rock-salt-structured MgO with Mg-site Be substitution (4 in 16 f.u.), SQS (one configuration), (111) film with in-plane parameters of TiN, SG P1, pseudocubic a ≤ b ≤ c by r2SCAN+rVV10 (remark: not checked against measurements; for one orientation of the dopants; the film keeps a shear from its dopants' order; includes local shifts around the defects) -> ionic polarization P$_{ion}$ (nominal charges) 53.7 μC cm⁻²
diamond cubic Si (Fd-3m), Rh on Si's site, charge -1 by r2SCAN + T-matrix (remark: not checked against measurements; rough, as its electronic state depends on the k-points; its structure depends on the supercell's size) -> lowest phonon scattering resonance frequency (sharp or broad) from phase-shift analysis 1.9 THz